{"formula": "anatase TiO2:Pb (1 Pb replacing Ti, 1 O vacancy, 16-formula-unit cell)", "case": "lowest arrangement found, stress-free, space group Pm, the ideal anatase cell's axes a ≤ b, single domain at 0 K and fixed strain", "xc": "DFT-PBEsol", "remark": "the same calculation in r2SCAN+rVV10 missed its lab check; the cell is polar, so this may be a frozen ferroelectric's response", "b-axis relative permittivity between −1 and +1 MV/cm": 77.1, "induced polarization ΔP along b at E = 1 MV/cm [μC/cm2]": 6.74, "stored energy density at 1 MV/cm along the b axis [J/cm³]": 2.69}
{"formula": "perovskite SrTiO3 with 6 Ca for Sr in 8 formula units", "case": "one quasi-random cell, stress-free, space group P42mc, pseudocubic axes a ≤ b ≤ c, single domain at 0 K and fixed strain", "xc": "DFT (LDA)", "remark": "the same calculation in r2SCAN+rVV10 missed its lab check; the perovskite cell's tilts and polarity may come from its cation order; the cell is polar, so this may be a frozen ferroelectric's response; omits the quantum motion that keeps real SrTiO3 non-polar", "b-axis relative permittivity between −1 and +1 MV/cm": 124, "induced polarization ΔP along b at E = 1 MV/cm [μC/cm2]": 10.85, "stored energy density at 1 MV/cm along the b axis [J/cm³]": 5.14}
{"formula": "rutile TiO2 with 2 Gd_Ti and 1 V_O per 16-f.u. cell", "case": "lowest arrangement found, stress-free, space group P1, the ideal rutile cell's axes a ≤ b, single domain at 0 K and fixed strain", "xc": "r2SCAN+rVV10 with PBEsol's Born charges and ε∞", "remark": "this method missed its lab check; the rutile cell is partly reconstructed; the rutile cell can't hold a distortion that may lower it; the field probably drives it into or near another form; the cell is polar, so this may be a frozen ferroelectric's response; undoped rutile TiO2 comes out much too soft", "c-axis large-signal dielectric constant κ for a ±1 MV/cm field swing": 201, "ΔPc at 1 MV/cm (E ∥ c, stiffer sense) [μC/cm2]": 8.56, "volumetric energy density stored at a c-axis bias of 1 MV/cm of the stiffer polarity [J/cm³]": 4.12, "field-induced polarization at 1 MV/cm along c (softer field polarity) [μC/cm2]": 26.90, "electrostatic energy density stored under a field of 1 MV/cm applied in the softer sense of the c axis [J/cm³]": 15.28}
{"formula": "rutile TiO2 with 2 La_Ti and 1 V_O per 12-f.u. cell", "case": "lowest arrangement found, stress-free, space group P1, the ideal rutile cell's axes a ≤ b, single domain at 0 K and fixed strain", "xc": "DFT (LDA)", "remark": "the same calculation in r2SCAN+rVV10 missed its lab check; the rutile cell is probably only metastable; the rutile cell is partly reconstructed; the rutile cell can't hold a distortion that may lower it; the cell is polar, so this may be a frozen ferroelectric's response; undoped rutile TiO2 comes out much too soft", "b-axis relative permittivity between −1 and +1 MV/cm": 58.8, "induced polarization ΔPb at 1 MV/cm (E ∥ b, polarity with the weaker response) [μC/cm2]": 5.09, "stored energy density at 1 MV/cm along the b axis for the stiffer field polarity [J/cm³]": 2.53, "b-axis polarisation at 1 MV/cm relative to zero field (softer sense) [μC/cm2]": 5.14, "ESD at 1 MV/cm along b (softer bias polarity) [J/cm³]": 2.55}